Simulation summary

1. monoclinic NbSeBr3 (P2/c): evGW0 calculated Eg 2.11 eV
2. orthorhombic Rb2SnO2S (Cmcm): HSE06 calculated min. direct gap 3.47 eV
3. Ba2Cu2Cd2S5 (C2/m), (100) surface: r2SCAN surface energy σ 0.53 J m-2
4. orthorhombic Sc4BiS2 (Cmcm): r2SCAN+rVV10 E_f -1.52 eV atom⁻¹
5. tetragonal CaCu9Si2 (I41/amd): r2SCAN average volume per atom 13.3 A^3/atom
6. rhombohedral GaAlAsP (R3m): r2SCAN Young's modulus E 125 GPa
7. tetragonal Sr3Al2O6 (I4/mmm): G0W0@r2SCAN one-shot GW band gap 4.57 eV [experimental value: Sr3Al2O6 (Pa-3): band gap = 6.3 eV]
8. monoclinic KCuPtSe5 (P21/m): r2SCAN+rVV10 average volume per atom 24.1 A^3/atom
9. orthorhombic CaPdGa2 (Cmcm): r2SCAN+rVV10 surface energy weighted by Wulff facet area fractions 1.192 J m-2, relative area of the most exposed facet family in the Wulff construction 23 %, ECS flatness 1.19, elongation ratio of the Wulff shape 1.02, sphericity of the Wulff shape 0.96, formation energy of a 5-nanometer particle -0.532 eV atom⁻¹
10. rhombohedral Pt2Ag3 (R-3m), (0001) surface, sites: 1: RPA, on RPBE's structures RPA adsorption energy of O 2.24 eV, E_ads^RPA(CO) 0.01 eV, E_ads(O) − E_ads(CO) (RPA) 2.23 eV
11. rhombohedral LiNbF6 (R-3): r2SCAN net spin moment 0.00 μ_B/atom
12. monoclinic Pb2GeS4 (P21/c): r2SCAN D_calc 5.49 g/cm^3, formation energy with respect to competing phases -8 meV atom⁻¹, cohesive energy 3.62 eV atom⁻¹